Calculated properties

Calculations on SrCaF4 in I41/amd with MS0 yield a formation energy of -4.01 eV per atom. Calculations on TiNi<sub>4</sub>Ge<sub>3</sub> in Im-3m with PET-OMat-S (machine-learned potential) yield a formation energy of -0.24 eV per atom. Calculations on CuC<sub>2</sub>NH<sub>2</sub>I in P-1 with PBEsol+D3 yield a formation energy of -0.09 eV per atom. With HSE06, we obtain for Ta<sub>2</sub>S<sub>5</sub> in C2/m (remark: doubtful: it includes the strain energy of another functional's geometry) a formation energy of -0.73 eV per atom. With r²SCAN, we obtain for Al<sub>3</sub>PAsSb in Cm a formation energy of -0.51 eV per atom. Calculations on ScCuNiSn in F-43m with RPA@r²SCAN yield a formation energy of -0.50 eV per atom. Calculations on β-Y<sub>2</sub>Si<sub>2</sub>O<sub>7</sub> in C2/m with rev-vdW-DF2 yield a formation energy of -3.44 eV per atom. With GGA-PBEsol, we obtain for TaIn<sub>2</sub>KSe<sub>4</sub> in I-42m a formation energy of -0.64 eV per atom. With r²SCAN, we obtain for RbAu3Si in R3m a formation energy of -0.28 eV per atom. Calculations on scheelite-type LuAsO<sub>4</sub> with HSE06 yield a formation energy of -2.45 eV per atom. With MACE-MPA-0+D3(BJ) (machine-learned potential), we obtain for Al<sub>2</sub>AgNaS<sub>2</sub>Te<sub>2</sub> in C2 a formation energy of -0.73 eV per atom. With AM05, we obtain for Hf<sub>4</sub>CN<sub>3</sub> in Pmmm a formation energy of -1.83 eV per atom. With MS-B86bl, we obtain for Ti2NbBi in P4/mmm a formation energy of -0.18 eV per atom. With WC, we obtain for RbNbS2 in P-6m2 (remark: doubtful: it includes the strain energy of another functional's geometry) a formation energy of -1.36 eV per atom. With revTPSS, we obtain for Al<sub>2</sub>CuHf in P4/mmm a formation energy of -0.36 eV per atom. With r²SCAN, we obtain for HfSi in Fm-3m a formation energy of -0.60 eV per atom. Experiment gives HfSi (Pnma) a formation enthalpy of -34 kcal/mol (298 K, listed as formation energy). Calculations on AuK<sub>4</sub>Br<sub>2</sub>Cl in P2/m with GGA-PBEsol yield a formation energy of -1.42 eV per atom. Calculations on Ga<sub>5</sub>InAs<sub>6</sub> in P3m1 with PET-OMat-S+D3(BJ) (machine-learned potential) yield a formation energy of -0.25 eV per atom. With AM05, we obtain for Ca6PdSb2Au3 in Immm (remark: doubtful: it includes the strain energy of another functional's geometry) a formation energy of -0.78 eV per atom. Calculations on ScB3As4 in P-4m2 with r²SCAN yield a formation energy of -0.13 eV per atom. Calculations on Zn<sub>2</sub>CuPd<sub>3</sub> in P4/mmm with LAK yield a formation energy of -0.44 eV per atom. With PET-OMAD-S+D3(BJ) (machine-learned potential), we obtain for Mo2Se3Te in P-6m2 a formation energy of -0.57 eV per atom. Calculations on MnSi<sub>2</sub> in P4/mmm with HSE06 yield a formation energy of 0.13 eV per atom. Calculations on Y<sub>6</sub>O in P-31m with SevenNet-l3i5 (machine-learned potential) yield a formation energy of -0.99 eV per atom. Calculations on InGaAl2O6 in R3m with GGA-PBEsol yield a formation energy of -2.32 eV per atom. With r²SCAN+D3(BJ), we obtain for Ca3Mg3Zn2 in P-62m (remark: doubtful: it includes the strain energy of another functional's geometry) a formation energy of -0.10 eV per atom. Calculations on YPd2CuGa2 in P-3m1 with r²SCAN yield a formation energy of -0.67 eV per atom. Calculations on ZnPdCuMg in F-43m with rSCAN yield a formation energy of -0.37 eV per atom. Calculations on Nb2W2TiC5 in P3m1 with PET-OMat-S (machine-learned potential) yield a formation energy of -0.18 eV per atom. Calculations on KRbBr<sub>2</sub>F<sub>2</sub> in Cmcm with r²SCAN yield a formation energy of -2.02 eV per atom. Calculations on Hg<sub>5</sub>SeTe<sub>4</sub> in I-4 with r²SCAN+rVV10 yield a formation energy of -0.17 eV per atom. With r²SCAN, we obtain for MnZr<sub>2</sub>B<sub>4</sub> in Immm a formation energy of -0.52 eV per atom.